Calculated properties

When hexagonal Ti3Mo3Ge2Si (10-10) [No. 189] (thickness t = 12.0 Å) is calculated with DFT-PBEsol, the surface energy is 2.3 J/m².
We ran DFT-r2SCAN on monoclinic LaSc3N2O3 [No. 8] and found that its mixing energy relative to La4N2O3 and Sc4N2O3 in the C2/m structure is 79.83 meV per atom.
When tetragonal Hf2RuZn [No. 123] is calculated with rMS-RPBEl, the density of electronic states g(E) within roughly 0.2 eV on either side of the Fermi level is 0.350 states/eV per atom.
We ran DFT-r2SCAN on cubic Mg6Bi2N (1 1 1) [No. 225] (thickness t = 5.2 Å) and found that its E_vac − EF is 3.8 eV.